Computed values

crystal & method & remark & log10 k at 100 °C (high-pressure limit, k in cm³ molecule⁻¹ s⁻¹) & log10 k at 200 °C (high-pressure limit, k in cm³ molecule⁻¹ s⁻¹) & log10 k at 300 °C (high-pressure limit, k in cm³ molecule⁻¹ s⁻¹) & log10 k at 400 °C (high-pressure limit, k in cm³ molecule⁻¹ s⁻¹) \\
\hline
the gas-phase protolysis MoF6 + H2O2 → Mo(OOH)F5 + HF & transition-state theory with Eckart tunneling on PBE0-D3(BJ)//ωB97X-D3(BJ) & the same calculation in ωB97M-V missed its lab check on rates & -21.7 & -20.1 & -19.0 & -18.2 \\